| crystal | symmetry | case | functional | computed band gap [eV] |
|---|---|---|---|---|
| BaO6SrZr2 | P4/mmm, no. 123 | (110) plane strained biaxially by -2.4% | HSE06@PBE | 4.96 |